Simulation summary

With DFT (r2SCAN), we obtain for PdPo7O16 (C2) a ΔHf of -0.98 eV per atom.